r2SCAN meta-GGA gives Pd5Au6Bi (Immm, #71) a nearest-neighbour Pd–Au distance of 2.77 Å and a nearest-neighbour Pd–Bi distance of 2.81 Å.
r2SCAN meta-GGA predicts that ScMg2Au (Cmcm, #63) has a nearest-neighbour Mg–Au distance of 2.76 Å and a nearest-neighbour Sc–Au distance of 2.85 Å.
r2SCAN+rVV10 predicts that Rb3K3HgBr8 (R-3m, #166) has a nearest-neighbour Hg–Br distance of 2.86 Å, a nearest-neighbour K–Br distance of 3.25 Å and a nearest-neighbour Rb–Br distance of 3.38 Å.
r2SCAN+U gives Ba4YMn3O12 (R-3m) a nearest-neighbour Mn–O distance of 1.83 Å, a nearest-neighbour Y–O distance of 2.20 Å and a nearest-neighbour Ba–O distance of 2.84 Å.
r2SCAN+rVV10 predicts that Ba3SiO (Pm-3m, #221) has a nearest-neighbour Ba–O distance of 2.67 Å and a nearest-neighbour Ba–Si distance of 3.77 Å.
r2SCAN+rVV10 gives InBi5 (Cmmm) a nearest-neighbour Bi–Bi distance of 3.30 Å and a nearest-neighbour In–Bi distance of 3.34 Å.
r2SCAN meta-GGA predicts that GaAl2 (Fddd, #70) has a nearest-neighbour Ga–Al distance of 2.78 Å.
r2SCAN+rVV10 gives RbCuTiTe2Se (P21/m) a nearest-neighbour Cu–Te distance of 2.58 Å, a nearest-neighbour Ti–Se distance of 2.58 Å and a nearest-neighbour Rb–Se distance of 3.38 Å.
r2SCAN meta-GGA gives InAm2NbO7 (Imma) a nearest-neighbour Nb–O distance of 1.98 Å, a nearest-neighbour In–O distance of 2.14 Å and a nearest-neighbour Am–O distance of 2.25 Å.
r2SCAN+U gives Rb2AgCeBr6 (P21/c, #14) a nearest-neighbour Ag–Br distance of 2.84 Å, a nearest-neighbour Ce–Br distance of 2.91 Å and a nearest-neighbour Rb–Br distance of 3.47 Å.
r2SCAN meta-GGA gives Rh2ZrIn (Fm-3m) a nearest-neighbour Rh–In distance of 2.80 Å and a nearest-neighbour Rh–Zr distance of 2.80 Å.
r2SCAN meta-GGA predicts that Cs3KHg2F8 (P-3m1, #164) has a nearest-neighbour Hg–F distance of 2.08 Å, a nearest-neighbour K–F distance of 2.53 Å and a nearest-neighbour Cs–F distance of 2.80 Å.